Formula  Space group  Method  Remark  Alloy formation enthalpy from the Imma parent compounds Ca3GeO and Mg3GeO [meV/atom]
CaMg5Ge2O2  Imm2, orthorhombic  TPSS  doubtful: it includes the strain energy of another functional's geometry  24.18